Calculated properties

| Crystal | Case | Method | Remark | Mean Mo–O bond distance across the interface between added atoms and substrate [Å] | Mean Mo–Si bond distance across the interface between added atoms and substrate [Å] |
|---|---|---|---|---|---|
| bcc Mo(110) capped with a thin melt-quenched SiO₂ layer | layer with 40 atoms nm⁻², mean of 2 structures, cell cross-section 112 Å² | DFT-r2SCAN | a learned potential made the layer | 2.20 | 2.73 |